Calculated properties

rhombohedral BiSb3Te6 (No. 160) by SevenNet-l3i5+D3(BJ) (machine-learned potential) => volume 32 Å³/atom
rhombohedral Li2TaAsO6 (No. 148) by PET-OMat-S (machine-learned potential) (remark: without LO-TO splitting) => top optical phonon 844 cm-1
orthorhombic Mn2Zr2O7 (No. 46) by PBE+U => energy of formation -2.7 eV/atom
tetragonal RbGaF4 (No. 119), in the unit cell of CsGaF4 by LDA => calculated band gap 5.3 eV
monoclinic Cu2SnS3 (No. 8), Imm2 configuration by PBEsol => energy relative to the Cc order -0.442 meV/atom
pyrite-type MgTe2, (111) in-plane biaxial strain of -1.5% by LDA => calculated band gap 0.8 eV
hexagonal AuInTe2 (No. 187), pressure: 1 GPa by PBEsol => density of states within about 0.4 eV of the Fermi level 0.471 states/eV per atom
hexagonal TaSe2 (No. 194) by PBE+D3(BJ) => resistivity times mean free path, ρλ (along c) 85.95 10⁻¹⁶ Ω m²
rhombohedral GeCSi4N8 (No. 160) by LDA => volume 8 Å³/atom
MnCoP2O7 (C2) by PBE+U => largest spin moment on one atom 4.660 μB
Mo4SSe7 (P3m1), +1% biaxial strain in the (0001) plane by LDA => hole mass (harmonic mean over directions) 0.926 m_e
trigonal TiMoSe3Te (No. 156), in the unit cell of WMoSe3Te by PBE+D3(BJ) => density of states within about 0.2 eV of the Fermi level 0.359 states/eV per atom